r2SCAN run on H in the Σ = 5 (310) symmetric tilt boundary of fcc Rh, tilt axis [001], solute coverage of 1.09 nm⁻² (remark: this method missed its lab check) finished: segregation energy from its most stable site in bulk Rh (negative if bound) (most stable site) = -0.36 eV